Li2ZrP2 (P-3m1) by rev-vdW-DF2 -> formation enthalpy -1.0 eV per atom
rubidium barium oxide RbBa$_3$O$_3$ (I4/mmm) by r2SCAN -> formation enthalpy -2.3 eV per atom
TlSrPbTaO$_6$ (R3) by r2SCAN -> formation enthalpy -2.2 eV per atom
MgH(BH$_4$) (Pbcm) by r2SCAN -> formation enthalpy -0.2 eV per atom
FeSbOF$_6$ (Cc) by r2SCAN+U -> formation enthalpy -2.4 eV per atom
CuV2S4 (F-43m) by PBEsol -> formation enthalpy -0.8 eV per atom
indium aluminum rhodium sulfide In$_2$AlRhS$_6$ (R3) by r2SCANh -> formation enthalpy -0.8 eV per atom
copper niobium sulfide Cu$_3$NbS$_4$ (Fmm2) by r2SCAN+rVV10 -> formation enthalpy -0.7 eV per atom